DFT results

DFT-r2SCAN gives Si-site Pb (Pb(Si)) in α-quartz silica (net spin 1 μB at charge -1 and 0 μB at charge -2) (remark: one vibration describes it poorly; such values missed their lab check) a Huang–Rhys S of the final charge state -1 after a vertical transition at the geometry of charge state -2 of 86, a 1D effective phonon energy ħΩ, charge -1, -1/-2 CCD of 17 meV, a Huang–Rhys S of the final charge state -2 after a vertical transition at the geometry of charge state -1 of 41, a 1D effective phonon energy ħΩ, charge -2, -1/-2 CCD of 33 meV and a PL band width W(0 K) for hole capture by the -2 state of 0.51 eV.